Calculated properties

[PBEsol on r²SCAN geometries] clean Si(100)-p(2×2) buckled-dimer surface after addition of 3.4 HBr per nm², recoil ejection of H from the surface, kick along the outward normal to the H atom, which has 1 H-Si bond to the surface and lies 0.62 Å below the highest atom, 1.18 nm² cell at 0 K (remark: the same calculation in r2SCAN missed its lab check on differences between elements' cohesive energies): frozen-geometry removal energy E_rem of neutral H = 3.52 eV
[ωB97M-V//ωB97X-D3(BJ)] gas-phase reaction Hf(MeCp)2(CH3)2 + cyclo[NHSiH2NHSiH2] → Hf(NHSiH2NHSiH2(cyclo[C(CH3)CHCHCHCH]))(MeCp)(CH3)2, second reactant: a molecular model of a silazane ring of two Si; surface modeled: silicon nitride (remark: not checked against measurements; the new group bends back onto the metal, which a surface may not allow; a structure keeps a stray imaginary mode): enthalpy change of the reaction at 298 K = 15.5 kJ mol⁻¹, Gibbs free energy of the products relative to the reactants at 100 °C and 1 bar = 77.3 kJ mol⁻¹, Gibbs free energy of the products relative to the reactants at 200 °C and 1 bar = 95.6 kJ mol⁻¹, Gibbs free energy of the products relative to the reactants at 300 °C and 1 bar = 114.0 kJ mol⁻¹, Gibbs free energy of the products relative to the reactants at 400 °C and 1 bar = 132.5 kJ mol⁻¹
[harmonic transition-state theory on RPBE//rev-vdW-DF2] N₂O* → NO* + N*, Ru(0001), 3.1 Me-amd nm⁻² precoverage, 1.59 nm² cell, Me-amd: N,N'-dimethylacetamidinate (remark: the reactant is unbound in this method, so this means little): log10(kf/s⁻¹) at 200 °C = 13.0, log10(kf/s⁻¹) at 300 °C = 13.1, log10(kf/s⁻¹) at 400 °C = 13.1
[r²SCAN+rVV10] Pca2_1 Hf₀.₅Zr₀.₅O₂ (011) slab in vacuum (8 cation layers), polar axis c, Hf and Zr in alternate planes, bare (remark: not checked against measurements; it may have no barrier to the lower form; only metastable): interplanar spacing of cation planes 7 and 8, indexed from the surface the polarization points toward = 1.448 Å
[r²SCAN] amorphous Ga-Zn oxide (Ga:Zn = 1:2), O atom (bonded to 1 Ga and 2 Zn; 3.94 Å from the defect) at an O vacancy holding two H (charge 0; as two H on metals; the missing O was bonded to 1 Ga and 3 Zn; nearest metals Ga at 1.8 Å, Zn at 2.1 Å, Zn at 2.2 Å, Zn at 3.1 Å and Zn at 3.2 Å) (remark: not checked against measurements; a learned potential made the glass; includes a lasting rearrangement of the glass; with the core hole its sign may differ): initial-state O 1s core-level shift (CLS) from the mean O binding energy in the defect-free film = -0.35 eV, initial-state O 1s core-level shift (CLS) from the same atom's binding energy in the pristine structure = 0.09 eV
[HSE06 ΔSCF on r²SCAN+rVV10 geometries] bare anatase TiO2(101), surface Ti atom (bonded to 5 O, and to C of the adsorbate; 0.7 Å below the adsorbate-free surface's top heavy atom; one of 2 alike) beside intact adsorbed MgCp2, coverage 0.86 per nm² (remark: its lab check passed, but had no case like this; partly dissociated, with a bond stretched by over 18%; its calibration, in a metal, may not carry over; less sure, as electrons probably drifted into a level that the hole pulls down; less sure for a transition metal in a compound): Ti 2p3/2 BE (vs. E_vac of the adsorbate-free surface, one-point calibration to experiment) = 463.12 eV
[ωB97M-V//ωB97X-D3(BJ)] gaseous Co(C4H6), name: (butadiene)cobalt (remark: not checked against measurements; a ground state's spin is unsure; spin-contaminated): AEA = 0.57 eV
[r²SCAN on HSE06 geometries] monoclinic ZrO2 (P21/c), N on O's site next to Sr on Zr's site, charge +2, spin 1/2, on the O site with 3 Zr at a mean 2.09 Å, about C1 symmetry, nucleus: Zr with 7 O at 2.01 to 2.35 Å, 3.15 Å from the atom with the most spin (remark: the isotropic part is numerically unsure by about 3 MHz; the isotropic part lacks core polarization; in a test radical the isotropic part was over 25% off the all-electron value): ⁹¹Zr isotropic hyperfine coupling constant = -14.0 MHz
[HISS] P replacing Si near the interface of Si₄O₅N₂ on Si(001), 3.5 Å into the Si from interface 1 (remark: one site in one model; shallow levels aren't counted): Fermi-level-independent charge state within the band gap of Si = 1 e
[ωB97X-D3(BJ)] gaseous GeCl3F: permanent dipole moment = 0.91 D
[r²SCAN] an O vacancy near the interface of amorphous HfO2 on amorphous Al2O3, 3.0 Å into the amorphous HfO2 from interface 1, at a site bonded to 3 Hf (remark: one site in one model; a metastable level in HSE06; the same calculation in HSE06 missed its lab check): defect level (+1/0) above EV of a-HfO₂ = 3.14 eV
[DD-PBE0 on HSE06 geometries] h-boron nitride, pair made of a carbon atom occupying a boron lattice site and a carbon atom occupying a boron lattice site, at the measured lattice, charge +1, spin 1/2, about C2v symmetry, nucleus: B with 3 N at 1.44 to 1.47 Å, 2.5 Å from the atom with the most spin, mean of 2 alike: isotropic ¹¹B hyperfine coupling constant = 1.56 MHz, b(¹¹B) (A∥ = a + 2b) = 1.35 MHz, ¹¹B nuclear quadrupole coupling eQV_zz/h = 3.51 MHz, site spin magnetisation (Voronoi-cell integration) = 0.024 electrons
[r²SCAN] rhombohedral lanthanum aluminum oxide (R-3c), pair made of a fluorine atom occupying an oxygen lattice site and a strontium atom occupying a lanthanum lattice site, charge 0: ⟨q_Bader⟩ over 4 O atoms at 2.4 Å from the defect centre = -1.57 e, ⟨q_Bader⟩ over 2 Al atoms at 2.5 Å from the defect centre = 2.52 e, ⟨q_Bader⟩ over 4 O atoms at 3.4 Å from the defect centre = -1.57 e, ⟨q_Bader⟩ over 4 O atoms at 3.5 Å from the defect centre = -1.56 e, ⟨q_Bader⟩ over 2 O atoms at 4.2 Å from the defect centre = -1.56 e
[HSE06] gallium mononitride, pair made of an iron atom occupying a gallium lattice site and a lithium atom occupying a gallium lattice site, charge +1, spin 3, about Cs symmetry, nucleus: Ga with 4 N at 1.93 to 1.95 Å, 4.54 Å from the atom with the most spin, mean of 2 alike (remark: may be spin-contaminated; the isotropic part lacks core polarization): ⁶⁹Ga isotropic hyperfine coupling = -17.3 MHz, ⁶⁹Ga anisotropic hyperfine parameter b (A∥ = a + 2b) = 0.28 MHz
[r²SCAN+rVV10] MFM capacitor at V = 0 (film: Pca21 Hf₀.₅Zr₀.₅O₂ (001), both electrodes: TiN (111) with Ti termination), 8 cation planes thick, ordered alloy, rock-salt TiN strained to fit the film, abrupt single-domain model, polarization counted from cubic fluorite, with Zr in place of all the outermost cations at its top interface, polarized toward the top interface, planes counted from the interface that the polarization points away from (remark: not checked against measurements): average Bader charge of the cations in cation plane 1 = 2.19 e, average Bader charge of the cations in cation plane 2 = 2.67 e, average Bader charge of the cations in cation plane 3 = 2.67 e, average Bader charge of the cations in cation plane 4 = 2.67 e, average Bader charge of the cations in cation plane 5 = 2.67 e, average Bader charge of the cations in cation plane 6 = 2.66 e
[LAK on r²SCAN geometries] amorphous mixed oxide of indium, gallium and zinc in the atomic proportions 2:3:1, In atom (bonded to 5 O and 1 H; to 6 O without the defect; 2.31 Å from the defect) at an O vacancy holding one H (charge +1; as H on metal; the missing O was bonded to 2 In and 2 Ga; nearest metals Ga at 1.9 Å, In at 2.3 Å, Ga at 2.5 Å, In at 2.8 Å and Ga at 3.6 Å) (remark: such values missed their lab check, which had only other elements; a learned potential made the glass; the sign means little, as η is near 1): ¹¹⁵In NQCC (C_Q) = 168 MHz
[PBE0-D3(BJ)//ωB97X-D3(BJ)] the gas-phase dissociation Hf(NHtBu)(OMe)3 → Hf(NHtBu)(OMe)2 + OCH3 (remark: not checked against measurements): D_0 = 4.91 eV
[CCSD(T)//ωB97X-D3(BJ)] gas-phase dissociative electron attachment e⁻ + BMe(NMe2)2 → B(NMe2)2⁻ + CH3 (remark: not checked against measurements): thermochemical reaction threshold ΔE(0 K) = 4.26 eV
[ωB97X-D3(BJ)] the gas-phase insertion AlF3 + SiHCl → Al(SiHClF)F2: interatomic distance of the former Al–F bond in the product = 3.34 Å, Mayer bond order (MBO) of the cleaved Al–F bond in the product = 0.02, r_Al–Si (new bond, product geometry) = 2.43 Å, Mayer bond order of the product's new aluminum–silicon bond = 0.91, r_Si–F (new bond, product geometry) = 1.60 Å, Mayer bond order of the product's new silicon–fluorine bond = 1.10
[PBEsol] bare Rh(111) surface, band of the symmetric Rh-Si stretch of Si bonded to three Rh (one mode per cell) at the reacting site after the step SiH3* → SiH2* + H* (earlier: SiH4 dissociates at its bond to H), 1.0 nm² cell (remark: not checked against measurements; two H had left the Si atom beforehand, which the equation doesn't show; the product may have lower forms): out-of-plane IR intensity per cell = 0.1 km/mol
[HSE06] single O vacancy near where Al₂O₃ meets the As-terminated (001) face of In₀.₅Ga₀.₅As, 1.3 Å into the amorphous Al2O3 from interface 2, the lower As-terminated (001) face of In0.5Ga0.5As against Al2O3, at a site bonded to 3 Al, Fermi level at the VBM of In0.5Ga0.5As, against O2 molecules (remark: one site in one model; includes a wider rearrangement of the stack; not converged with the cell's size; not checked against measurements): E_f (q = 0) = 5.36 eV
[rev-vdW-DF2] elementary reaction cyclo[C(CH₃)(NCH₃)N(CH₃)SiH₂]_ads → cyclo[C(CH₃)(NCH₃)N(CH₃)SiH]_ads + H_ads over Ni/Si-terminated NiSi(010) (axis setting b < a < c) (remark: this method missed its lab check; a bond is so stretched that an adsorbate may be little more than its pieces; no saddle, as the path falls straight to the products): top of the proposed energy profile, referenced to the adsorbed reactant = 0.02 eV
[HSE06] N on O's site with added H near the interface of amorphous Al2O3 on amorphous InGaZnO4, 6.5 Å into the amorphous InGaZnO4 from interface 1 (remark: one site in one model; the passivant doesn't stay bonded at the defect; its depth differs with its charge): net magnetic moment (spin only) in charge state +6 = 0.00 μB
[LAK on r²SCAN geometries] MgZnO2 (Pmc21) with Sn on 3.12% of the Zn sites (6.6×10²⁰ cm⁻³), ordered alloy, periodic array of neutral dopants, at the undoped r2SCAN lattice, no spin-orbit coupling (remark: not checked against measurements): calculated mean energy of the in-gap impurity band above the valence band maximum = 1.97 eV, calculated lowest energy of the dopant-induced band in the gap, referenced to the top of the valence band = 1.84 eV, calculated upper edge of the in-gap impurity band relative to the VBM = 2.00 eV, in-gap impurity band (IB) occupancy = 100 %, Sn-projected weight of the in-gap impurity band = 29 %, projection of the in-gap impurity band onto the atoms adjacent to Sn = 53 %